{"formula": "Y3Si5 on Si(111), with interfacial Pt", "xc": "r2SCAN with HSE06 band edges", "remark": "this method failed its lab check", "electron injection barrier [eV]": 0.13, "hole injection barrier [eV]": 0.99}
{"formula": "film of rhombohedral MoB2(10-14) on orthorhombic Ba3P4(010)", "xc": "r2SCAN+rVV10 with HSE06 band edges", "remark": "this method failed a lab check: a barrier's change between two metals on one substrate", "electron injection barrier [eV]": 0.26, "hole injection barrier [eV]": 0.81}
{"formula": "NiAl(110) on SiC(110) (zinc blende structure)", "xc": "r2SCAN+rVV10 with HSE06 band edges", "electron injection barrier [eV]": 0.63}
{"formula": "ZrNi on 3C-SiC(001)", "xc": "r2SCAN with HSE06 band edges", "remark": "this method failed its lab check", "electron injection barrier [eV]": 0.43, "hole injection barrier [eV]": 1.79}